Relaxed structures from a DFT study of these cases:
- interstitial Cl in Au (Fm-3m)
- a neutral Au vacancy in Au (Fm-3m)
- Cl trapped at a vacancy in Au (Fm-3m)
- Cl migration by the interstitial mechanism in Au (Fm-3m)

They can include metastable forms, forms that only their symmetry keeps from distorting, and reference structures, such as a clean host or a free molecule. Many lattices were held, and may come from another functional. Learned potentials proposed many of the starting structures, and made any amorphous part.

A supercell (108 Au and 1 Cl atoms), relaxed in r2SCAN:
109
Lattice="0 -12.3806 0 -12.3806 0 0 0 0 -12.3806" pbc="T T T"
Au -12.365 -12.365 -12.366
Au -6.205 -6.206 -12.366
Au -7.896 -10.672 -10.666
Au -10.673 -7.903 -10.67
Au -4.137 -10.318 -10.318
Au -0.016 -10.32 -10.319
Au -6.173 -8.252 -10.319
Au -2.052 -8.254 -10.318
Au -8.252 -6.174 -10.321
Au -4.092 -6.183 -10.345
Au -0.156 -6.035 -10.283
Au -10.318 -4.138 -10.318
Au -6.182 -4.093 -10.345
Au -2.104 -4.087 -10.332
Au -8.253 -2.053 -10.318
Au -4.085 -2.106 -10.332
Au -0.008 -2.098 -10.345
Au -6.03 -0.159 -10.284
Au -10.318 -0.016 -10.32
Au -2.098 -0.008 -10.345
Cl -9.284 -9.286 -9.285
Au -6.173 -10.318 -8.251
Au -2.053 -10.318 -8.253
Au -4.136 -8.253 -8.253
Au -0.015 -8.252 -8.251
Au -10.321 -6.173 -8.253
Au -6.032 -6.033 -8.288
Au -8.253 -4.137 -8.254
Au -10.318 -2.053 -8.254
Au -0.157 -0.158 -8.289
Au -8.251 -0.018 -8.251
Au -2.097 -6.183 -8.226
Au -4.085 -4.086 -8.239
Au -0.008 -4.093 -8.226
Au -6.182 -2.098 -8.226
Au -2.104 -2.104 -8.239
Au -4.092 -0.008 -8.226
Au -10.669 -10.674 -7.903
Au -7.906 -7.892 -7.904
Au -6.205 -12.365 -6.205
Au -8.252 -10.318 -6.175
Au -4.093 -10.344 -6.182
Au -10.318 -8.252 -6.175
Au -2.097 -8.227 -6.182
Au -12.365 -6.206 -6.205
Au -4.112 -6.166 -6.165
Au -10.345 -4.093 -6.183
Au -6.165 -4.111 -6.166
Au -2.056 -4.135 -6.171
Au -8.227 -2.098 -6.182
Au -4.134 -2.055 -6.171
Au -0.025 -2.078 -6.166
Au -2.078 -0.024 -6.166
Au -0.153 -10.283 -6.036
Au -6.037 -8.287 -6.038
Au -8.288 -6.032 -6.032
Au -10.283 -0.156 -6.034
Au -10.317 -10.318 -4.138
Au -6.183 -10.344 -4.094
Au -2.103 -10.332 -4.087
Au -8.253 -8.253 -4.138
Au -4.088 -8.24 -4.088
Au -0.008 -8.227 -4.093
Au -10.345 -6.183 -4.093
Au -6.165 -6.166 -4.112
Au -2.056 -6.173 -4.134
Au -8.239 -4.085 -4.085
Au -4.118 -4.118 -4.118
Au -0.018 -4.135 -4.134
Au -10.332 -2.104 -4.086
Au -6.172 -2.056 -4.134
Au -2.072 -2.072 -4.118
Au -8.226 -0.008 -4.093
Au -4.134 -0.018 -4.134
Au -0.025 -0.025 -4.112
Au -8.253 -10.318 -2.053
Au -4.086 -10.332 -2.104
Au -0.007 -10.346 -2.098
Au -10.317 -8.254 -2.053
Au -6.183 -8.227 -2.098
Au -2.104 -8.24 -2.105
Au -8.226 -6.183 -2.098
Au -4.134 -6.173 -2.056
Au -0.025 -6.167 -2.078
Au -10.332 -4.087 -2.103
Au -6.172 -4.135 -2.056
Au -2.072 -4.119 -2.072
Au -8.239 -2.103 -2.103
Au -4.118 -2.073 -2.072
Au -0.018 -2.056 -2.056
Au -10.344 -0.008 -2.098
Au -6.166 -0.024 -2.078
Au -2.056 -0.018 -2.057
Au -6.035 -10.283 -0.155
Au -0.156 -8.291 -0.157
Au -10.282 -6.037 -0.155
Au -8.288 -0.154 -0.155
Au -10.318 -10.319 -0.016
Au -2.098 -10.345 -0.008
Au -8.252 -8.252 -0.016
Au -4.092 -8.227 -0.008
Au -2.078 -6.167 -0.025
Au -8.227 -4.093 -0.008
Au -4.134 -4.135 -0.019
Au -0.024 -4.113 -0.025
Au -10.344 -2.098 -0.008
Au -6.166 -2.079 -0.025
Au -2.055 -2.057 -0.019
Au -4.111 -0.025 -0.026

A supercell (108 Au and 1 Cl atoms), relaxed in r2SCAN:
109
Lattice="0 -12.3806 0 -12.3806 0 0 0 0 -12.3806" pbc="T T T"
Au -12.355 -12.356 -12.354
Au -8.281 -12.356 -12.354
Au -12.355 -8.281 -12.354
Au -8.281 -8.282 -12.354
Cl -10.308 -10.313 -10.318
Au -7.757 -10.321 -10.316
Au -4.128 -10.319 -10.317
Au -0.484 -10.322 -10.319
Au -6.107 -8.141 -10.317
Au -2.143 -8.146 -10.317
Au -10.322 -7.76 -10.317
Au -8.141 -6.11 -10.317
Au -4.126 -6.138 -10.317
Au -0.117 -6.104 -10.317
Au -10.318 -4.128 -10.317
Au -6.137 -4.127 -10.317
Au -2.119 -4.127 -10.317
Au -0.115 -2.15 -10.317
Au -8.144 -2.144 -10.317
Au -4.125 -2.12 -10.317
Au -10.323 -0.489 -10.317
Au -6.104 -0.118 -10.317
Au -2.147 -0.114 -10.317
Au -12.354 -12.356 -8.281
Au -8.28 -12.357 -8.28
Au -12.355 -8.282 -8.28
Au -8.281 -8.282 -8.279
Au -4.125 -8.24 -8.24
Au -6.181 -6.182 -8.218
Au -2.074 -6.182 -8.217
Au -8.239 -4.127 -8.241
Au -4.128 -4.129 -8.22
Au -0.014 -4.127 -8.237
Au -6.18 -2.075 -8.217
Au -2.074 -2.075 -8.216
Au -4.125 -0.016 -8.238
Au -6.105 -10.318 -8.138
Au -2.144 -10.318 -8.143
Au -10.316 -6.107 -8.139
Au -10.316 -2.147 -8.141
Au -10.322 -10.322 -7.762
Au -6.18 -8.219 -6.18
Au -2.074 -8.218 -6.18
Au -8.218 -6.181 -6.179
Au -4.128 -6.181 -6.179
Au -0.036 -6.182 -6.181
Au -6.181 -4.129 -6.179
Au -2.075 -4.129 -6.179
Au -8.217 -2.076 -6.179
Au -4.128 -2.076 -6.179
Au -0.037 -2.075 -6.18
Au -6.181 -0.037 -6.18
Au -2.074 -0.038 -6.18
Au -8.142 -10.318 -6.11
Au -4.125 -10.318 -6.136
Au -0.116 -10.318 -6.105
Au -10.316 -8.143 -6.109
Au -10.317 -4.127 -6.136
Au -10.316 -0.116 -6.105
Au -10.318 -10.319 -4.128
Au -6.137 -10.318 -4.127
Au -2.119 -10.318 -4.127
Au -8.24 -8.243 -4.127
Au -4.129 -8.222 -4.127
Au -0.013 -8.238 -4.127
Au -6.181 -6.182 -4.127
Au -2.075 -6.181 -4.127
Au -10.317 -6.138 -4.127
Au -8.221 -4.129 -4.126
Au -4.128 -4.129 -4.126
Au -0.034 -4.13 -4.126
Au -10.317 -2.12 -4.126
Au -6.181 -2.076 -4.126
Au -2.076 -2.077 -4.127
Au -8.237 -0.014 -4.127
Au -4.129 -0.035 -4.127
Au -0.016 -0.018 -4.127
Au -0.117 -10.318 -2.151
Au -8.143 -10.318 -2.144
Au -4.126 -10.318 -2.117
Au -6.181 -8.219 -2.074
Au -2.075 -8.218 -2.074
Au -10.316 -8.143 -2.146
Au -8.218 -6.182 -2.074
Au -4.128 -6.181 -2.074
Au -0.036 -6.183 -2.073
Au -10.317 -4.128 -2.117
Au -6.181 -4.129 -2.074
Au -2.075 -4.129 -2.074
Au -8.217 -2.076 -2.074
Au -4.128 -2.076 -2.074
Au -0.037 -2.075 -2.073
Au -10.316 -0.116 -2.149
Au -6.181 -0.037 -2.073
Au -2.075 -0.038 -2.073
Au -10.323 -10.322 -0.492
Au -6.106 -10.318 -0.115
Au -2.145 -10.318 -0.112
Au -10.316 -6.107 -0.114
Au -10.316 -2.147 -0.112
Au -4.126 -8.24 -0.013
Au -6.181 -6.182 -0.035
Au -2.074 -6.182 -0.036
Au -8.239 -4.127 -0.012
Au -4.128 -4.129 -0.033
Au -0.014 -4.128 -0.017
Au -6.181 -2.075 -0.036
Au -2.074 -2.075 -0.037
Au -4.126 -0.015 -0.016

A supercell (107 Au and 1 Cl atoms), relaxed in r2SCAN:
108
Lattice="0 -12.3806 0 -12.3806 0 0 0 0 -12.3806" pbc="T T T"
Au -8.245 -10.313 -10.311
Au -4.133 -10.313 -10.312
Au -0.003 -10.277 -10.277
Au -6.19 -8.252 -10.31
Au -10.314 -8.247 -10.312
Au -2.068 -8.247 -10.313
Au -8.252 -6.191 -10.31
Au -4.129 -6.191 -10.31
Au 0 -6.191 -10.319
Au -10.312 -4.134 -10.313
Au -6.19 -4.131 -10.31
Au -2.069 -4.135 -10.313
Au -8.245 -2.07 -10.312
Au -4.134 -2.07 -10.312
Au 0 -2.108 -10.277
Au -10.273 -0.002 -10.273
Au -6.191 -0.001 -10.318
Au -2.105 -0.001 -10.278
Au -6.19 -10.311 -8.251
Au -8.252 -8.252 -8.251
Au -4.13 -8.252 -8.251
Au -10.311 -6.191 -8.251
Au -6.191 -6.192 -8.25
Au -2.071 -6.192 -8.252
Au -8.252 -4.131 -8.251
Au -4.13 -4.131 -8.25
Au -6.19 -2.072 -8.251
Au 0 0 -8.275
Au -10.314 -10.313 -8.248
Au -2.068 -10.313 -8.247
Au -0.001 -8.23 -8.23
Au -0.001 -4.153 -8.229
Au -10.313 -2.07 -8.246
Au -2.068 -2.068 -8.248
Au -8.227 -0.001 -8.226
Au -4.151 -0.001 -8.229
Au -8.252 -10.311 -6.191
Au -4.129 -10.311 -6.19
Au 0 -10.32 -6.191
Au -10.311 -8.252 -6.191
Au -6.191 -8.252 -6.19
Au -2.071 -8.253 -6.19
Au -8.252 -6.191 -6.19
Au -4.13 -6.191 -6.19
Au -0.001 -6.192 -6.19
Au -10.311 -4.131 -6.19
Au -6.191 -4.131 -6.19
Au -2.071 -4.13 -6.19
Au -8.252 -2.072 -6.19
Au -4.129 -2.072 -6.19
Au -0.001 -2.063 -6.191
Au -10.319 -0.001 -6.191
Au -6.189 -0.001 -6.19
Au -2.061 -0.001 -6.191
Au -0.001 -8.23 -4.152
Au -0.001 -4.153 -4.152
Au -8.227 -0.001 -4.154
Au -4.151 -0.001 -4.152
Au -10.312 -10.313 -4.136
Au -6.191 -10.311 -4.13
Au -2.068 -10.313 -4.133
Au -8.252 -8.252 -4.13
Au -4.13 -8.252 -4.13
Au -10.311 -6.192 -4.129
Au -6.191 -6.192 -4.13
Au -2.071 -6.192 -4.129
Au -8.252 -4.131 -4.13
Au -4.13 -4.131 -4.13
Au -10.313 -2.07 -4.136
Au -6.19 -2.072 -4.129
Au -2.068 -2.068 -4.134
Au -0.001 -0.001 -4.109
Au -12.378 -10.277 -2.107
Au -8.246 -10.313 -2.069
Au -4.136 -10.313 -2.071
Au -6.19 -8.252 -2.071
Au -10.313 -8.247 -2.068
Au -2.067 -8.248 -2.068
Au -8.252 -6.191 -2.071
Au -4.129 -6.191 -2.071
Au 0 -6.191 -2.062
Au -10.313 -4.133 -2.068
Au -6.191 -4.13 -2.071
Au -2.068 -4.135 -2.068
Au -8.246 -2.069 -2.069
Au -4.135 -2.07 -2.068
Au 0 -2.105 -2.107
Au -10.274 -0.002 -2.109
Au -6.191 -0.001 -2.062
Au -2.106 -0.001 -2.103
Au -8.273 -12.379 -0.001
Au -10.27 -10.272 0.001
Au -6.19 -10.319 0
Au -2.109 -10.275 -0.002
Au 0.001 -8.276 -0.001
Au -8.226 -8.226 0
Au -4.153 -8.227 0
Au -10.319 -6.191 0
Au -6.19 -6.19 0
Au -2.061 -6.191 0
Au -8.229 -4.153 0
Au -4.151 -4.152 0
Au 0.001 -4.108 -0.002
Au -10.273 -2.103 0.001
Au -6.191 -2.062 0
Au -2.105 -2.106 0.001
Au -4.111 -0.002 0.001
Cl 0.001 -0.002 -0.002
